Computed values

Q: What does DFT-r2SCAN give for B on Be's site next to B on Be's site in wurtzite BeO (P63mc)?
A: The charge-state transition level (2+/0) referenced to the VBM is 5.25 eV, the charge-state transition level (0/−) referenced to the VBM is 6.62 eV and the charge-state transition level (−/2−) referenced to the VBM is 7.08 eV.

Task: estimate the r2SCAN with HSE06 band edges result for a Va<sub>Tl</sub> center in TlHCO<sub>2</sub> (Pnna).
Answer: charge-state transition level (+/−) referenced to the VBM 1.77 eV and charge-state transition level (+/−) under the CBM 2.64 eV

Q: What does r2SCAN+rVV10 with HSE06 band edges give for N on S's site in BaAg2SnSeS3 (P1) (site 1a at 0.17 0.06 0.51)?
A: The charge-state transition level (0/−) referenced to the VBM is 0.04 eV and the charge-state transition level (0/−) under the CBM is 1.17 eV.

Task: estimate the r2SCAN with HSE06 band edges result for Mg vacancy in dolomite CaMg(CO3)2 (R-3) (remark: further charges may be stable).
Answer: charge-state transition level (−/2−) referenced to the VBM 2.63 eV and charge-state transition level (−/2−) under the CBM 4.58 eV

Q: What does DFT-HSE06 give for a Pr<sub>Ga</sub> center in Ga<sub>2</sub>GeSe (I-42d) (remark: 4f levels left out)?
A: The charge-state transition level (2+/+) referenced to the VBM is 0.36 eV, the charge-state transition level (2+/+) under the CBM is 0.84 eV, the charge-state transition level (+/0) referenced to the VBM is 0.37 eV and the charge-state transition level (+/0) under the CBM is 0.83 eV.

Q: What does DFT-HSE06 give for Rb vacancy in Rb2ThF6 (P-62m) (remark: further charges may be stable)?
A: The charge-state transition level (0/−) referenced to the VBM is 1.14 eV and the charge-state transition level (0/−) under the CBM is 7.59 eV.

Q: What does DFT-HSE06 give for a Va<sub>In</sub> center in InO<sub>6</sub>Y<sub>3</sub> (R-3) (at (0, 0, 0.5) on the 3b Wyckoff position)?
A: The charge-state transition level (2−/3−) referenced to the VBM is 1.63 eV and the charge-state transition level (2−/3−) under the CBM is 3.57 eV.

Task: estimate the r2SCAN with HSE06 band edges result for a Co<sub>Hf</sub> center in CuHfInS<sub>4</sub> (Imma).
Answer: charge-state transition level (0/−) referenced to the VBM 0.02 eV, charge-state transition level (0/−) under the CBM 1.28 eV, charge-state transition level (−/2−) referenced to the VBM 1.18 eV and charge-state transition level (−/2−) under the CBM 0.11 eV